DFT results

Crystal; System; Method; Remark; Core-level Cl 2p3/2 binding energy (from the vacuum level of the adsorbate-free surface, calibrated to one measured line) [eV]
clean m-HfO2(001); "Cl atom (in Cl4Ta; bonded to Ta, and to Hf of the surface; one of 2 alike) of reacted TaCl5 (split into Cl4Ta (on Hf and O) and Cl (on Hf)), coverage 0.95 × 10¹⁴ cm⁻²"; PBEsol ΔSCF on r²SCAN+rVV10 geometries; "its lab check passed, but had no case like this; the surface is metastable, as it has a lower form; other products may be lower"; 204.65